DFT results

- CrB-type calcium monosilicide, (001) face, film 13.5 angstroms in thickness: LDA calculated band gap 0.00 eV
- carbon dioxide, (0001)-cut slab, ≈8-Å-thick layer: GLLB-SC calculated band gap 8.73 eV